First-principles data

* UN2 (Fm-3m, #225), (111) face, 12.1 Å thick film: LDA+SOC ionization energy 5.7 eV